DFT results

Task: estimate the r2SCAN result for Ba2SnF8 (C2/m).
Answer: mean discharge potential against lithium with a lower cut-off of 1.5 V 2.78 V, specific capacity for lithium down to 1.5 V 197 mAh/g and relative volume change upon reaction with lithium down to 1.5 V -4 %

Q: What does r²SCAN+rVV10 give for Ca2Bi2(PO4)3Cl (P1)?
A: The mean discharge potential against lithium with a lower cut-off of 1.5 V is 2.68 V, the specific capacity for lithium down to 1.5 V is 196 mAh/g, the relative volume change upon reaction with lithium down to 1.5 V is 17 % and the proportion of total capacity available from complete Bi reduction is 100 %.

Q: What does r²SCAN+U give for tetragonal MnF₄ (I4₁md)?
A: The mean discharge potential against lithium with a lower cut-off of 1.5 V is 3.32 V, the specific capacity for lithium down to 1.5 V is 819 mAh/g and the relative volume change upon reaction with lithium down to 1.5 V is 37 %.